* InGaI3 (R-3): r2SCAN+rVV10 modulus of rigidity (G) 3 GPa, elastic modulus (E) 8 GPa
* Dy2NF2 (P-3m1): r2SCAN+rVV10 modulus of rigidity (G) 72 GPa, elastic modulus (E) 183 GPa
* V2Ni4Cu3 (C2/m): DFT (r2SCAN) modulus of rigidity (G) 80 GPa, elastic modulus (E) 211 GPa
* PdBi3 (Ccce): DFT (r2SCAN) modulus of rigidity (G) 12 GPa, elastic modulus (E) 35 GPa
* LiNiVO4 (P2/c): r2SCAN+U modulus of rigidity (G) 72 GPa, elastic modulus (E) 184 GPa
* ZrIr (Cmcm): DFT (r2SCAN) modulus of rigidity (G) 70 GPa, elastic modulus (E) 188 GPa
* Ag3V4S8 (Cm): DFT (r2SCAN) modulus of rigidity (G) 29 GPa, elastic modulus (E) 77 GPa
* W2NiPt3 (Pmma): DFT (r2SCAN) modulus of rigidity (G) 138 GPa, elastic modulus (E) 360 GPa
* Sc4As3Se (P-6m2): DFT (PBEsol) modulus of rigidity (G) 58 GPa, elastic modulus (E) 143 GPa
* Tl3PbAl7S13 (R3c): DFT (r2SCAN) modulus of rigidity (G) 11 GPa, elastic modulus (E) 27 GPa
* Na2Co5O10 (P21/m): r2SCAN+U+rVV10 modulus of rigidity (G) 44 GPa, elastic modulus (E) 113 GPa
* CuAg5Zn4Ga2 (Pmm2): DFT (r2SCAN) modulus of rigidity (G) 27 GPa, elastic modulus (E) 74 GPa